r2SCAN meta-GGA predicts that AlGaZnS4 in I-4, No. 82 has a calculated electronic band gap of 3.50 eV.
r2SCAN+D4 predicts that C6H10S in C2/c has a ΔE_f of -0.02 eV/atom.